formula; theory; remark; result
amorphous germanium-silicon-tellurium (20 at.% Ge, 22 at.% Si and 58 at.% Te); r2SCAN+rVV10; a learned potential made the glass; "density 4.730 g/cm³; Young's modulus 22.0 GPa; mean coordination 2.83; mean bond length 2.582 Å; formation energy 0.0395 eV/atom"
amorphous Si79Ba11Mg10 oxynitride with 54% N; r2SCAN+rVV10; a learned potential made the glass; "density 3.244 g/cm³; Young's modulus 140 GPa; mean coordination of the cations 4.52; mean bond length 1.980 Å; formation energy -1.96 eV/atom"
amorphous arsenic-antimony-selenium-sulfur (39 at.% As, 20 at.% Sb, 14.3 at.% Se and 26.6 at.% S); a learned potential; -; "density 4.227 g/cm³; number density 34.66 atoms/nm³; mean coordination 2.631"
iron-tantalum-nickel-tungsten metallic glass (58 at.% Fe, 18 at.% Ta, 16 at.% Ni and 8 at.% W); DFT (r2SCAN); a learned potential made the glass; "density 11.29 g/cm³; mean coordination 12.5; mean bond length 2.655 Å; formation energy 0.140 eV/atom"
amorphous germanium-silicon-tellurium (22 at.% Ge, 12 at.% Si and 66 at.% Te); a learned potential; -; "density 4.900 g/cm³; number density 28.49 atoms/nm³; mean coordination 2.733"
a-Si₃₀.₈Y₃O₆₆.₂; r2SCAN+rVV10; a learned potential made the glass; "density 2.534 g/cm³; Young's modulus 72.7 GPa; mean coordination of the cations 4.17; mean bond length 1.703 Å; formation energy -3.02 eV/atom"
a-In₂₂.₆Hf₁₀.₈Sn₃.₇O₆₂.₉; r2SCAN+rVV10; a learned potential made the glass; "density 7.583 g/cm³; Young's modulus 116 GPa; mean coordination of the cations 5.86; mean bond length 2.134 Å; formation energy -2.39 eV/atom"
amorphous germanium-arsenic-selenium (12 at.% Ge, 24 at.% As and 64 at.% Se); a learned potential; -; "density 4.110 g/cm³; number density 32.05 atoms/nm³; mean coordination 2.487"
iron-nickel-boron metallic glass (46 at.% Fe, 39 at.% Ni and 15 at.% B); DFT (r2SCAN); a learned potential made the glass; "density 7.907 g/cm³; mean coordination 12.2; mean bond length 2.460 Å; formation energy -0.00240 eV/atom"
amorphous germanium-tellurium-selenium (33 at.% Ge, 40 at.% Te and 27 at.% Se); r2SCAN+rVV10; a learned potential made the glass; "density 4.972 g/cm³; Young's modulus 19.4 GPa; mean coordination 2.69; mean bond length 2.552 Å; formation energy -0.0402 eV/atom"
amorphous germanium-antimony-tellurium (12 at.% Ge, 18 at.% Sb and 70 at.% Te); r2SCAN+rVV10; a learned potential made the glass; "density 5.753 g/cm³; Young's modulus 22.1 GPa; mean coordination 2.62; mean bond length 2.824 Å; formation energy 0.0351 eV/atom"
amorphous germanium-arsenic-selenium (11.5 at.% Ge, 12 at.% As and 76.5 at.% Se); a learned potential; -; "density 4.082 g/cm³; number density 31.61 atoms/nm³; mean coordination 2.352"
a-B₂₆.₅Mg₁₆.₉O₅₆.₆; r2SCAN+rVV10; a learned potential made the glass; "density 2.418 g/cm³; Young's modulus 73.2 GPa; mean coordination of the cations 3.92; mean bond length 1.725 Å; formation energy -2.71 eV/atom"
amorphous arsenic-tellurium-sulfur (50 at.% As, 7 at.% Te and 43 at.% S); a learned potential; -; "density 3.531 g/cm³; number density 35.34 atoms/nm³; mean coordination 2.517"
amorphous gallium-germanium-selenium-sulfur (13 at.% Ga, 20 at.% Ge, 56.3 at.% Se and 10.7 at.% S); a learned potential; -; "density 4.051 g/cm³; number density 34.13 atoms/nm³; mean coordination 2.743"
a-Si₂₇.₉Al₃.₄La₃.₁O₆₅.₆; a learned potential; -; "density 2.607 g/cm³; number density 66.68 atoms/nm³; mean coordination of the cations 4.228"